Ta(CO)3 adsorbed on the N-terminated (10-11) surface of ε-TaN
functional: rev-vdW-DF2
closest Ta(ads)–N(surf) contact: 2.04 Å
nearest-neighbour distance from adsorbate Ta to surface Ta: 2.83 Å
closest C(ads)–Ta(surf) contact: 2.21 Å
closest O(ads)–Ta(surf) contact: 2.08 Å
longest Ta-C bond length in the adsorbate: 2.24 Å
longest C-O bond length in the adsorbate: 1.34 Å

amorphous 3:1:2 indium-gallium-zinc oxide, Zn atom (bonded to 4 O at 1.92 to 2.29 Å), non-defective cell, melt-quench realization 4
functional: LAK on r2SCAN geometries
remark: such values missed their lab check; a learned potential made the glass
electric quadrupole interaction constant C_Q(⁶⁷Zn): 35.2 MHz

ScAl7N8 in Cm, interstitial As, an ordered alloy
functional: r2SCAN with HSE06 band edges
remark: a lower state may be missing
highest stable charge state: 5 e

gaseous tmeda⁺, doublet, cation of: tetramethylethylenediamine
functional: ωB97X-D3(BJ)
net charge on each CH3 group from Hirshfeld population analysis: 0.19 e
Hirshfeld charge on each N atom: -0.03 e
net charge on each CH2 group from Hirshfeld population analysis: 0.16 e
integrated spin density per CH3 group (Hirshfeld partitioning): 0.05
Hirshfeld spin density on each nitrogen atom: 0.30
integrated spin density per CH2 group (Hirshfeld partitioning): 0.11

bare W(110), surface W atom (bonded to 10 W, and to O and C of the adsorbate; 0.1 Å above the adsorbate-free surface's top heavy atom; one of 4 alike) beside reacted W(CO)6 (split into C5O5W (on W) and CO (on W)), coverage 0.88 per nm²
functional: RPBE ΔSCF on r2SCAN+rVV10 geometries
remark: its lab check passed, but had no case like this; other products may be lower
W 4f7/2 core-level binding energy relative to EF (calibrated against one experimental peak): 31.35 eV
W 4f7/2 core-level shift with respect to the substrate line: -0.05 eV

Si in Fd-3m, no. 227, cleavage fracture on a (111) plane decorated with Zn_Si substitutional defects, 1.95 Zn atoms/nm² (1 per 4 primitive surface cells), charge-neutral supercell, cleaved between atomic layers 2.36 Å apart
functional: r2SCAN meta-GGA
normal traction Tn at rigid opening δ = 0.25 Å: 15.9 GPa
normal traction Tn at rigid opening δ = 0.45 Å: 19.9 GPa
normal traction Tn at rigid opening δ = 0.59 Å: 20.4 GPa
normal traction Tn at rigid opening δ = 0.65 Å: 20.3 GPa
normal traction Tn at rigid opening δ = 0.9 Å: 18.5 GPa
normal traction Tn at rigid opening δ = 1.4 Å: 11.9 GPa

beta-Si3N4 in P63/m, Cd on Si's site, net spin 2 μB at charge 0 and 1 μB at charge -1
functional: r2SCAN meta-GGA
remark: the spin is unsure; from an extrapolated curve; such values missed their lab check
Franck–Condon relaxation energy in charge state 0 after a vertical transition from charge state -1: 0.30 eV
Huang–Rhys factor in charge state 0, starting from the geometry of charge state -1: 3.7

Mg substituting for Si at the (110) twin boundary in MnP-type NiSi, one solute atom per 0.68 nm²
functional: RPBE
remark: not checked against measurements; the fracture surfaces are metastable
Rice-Wang embrittlement energy per solute atom, signed negative for embrittlers and positive for cohesion enhancers, solute at its lowest-energy site on either fracture surface: -0.37 eV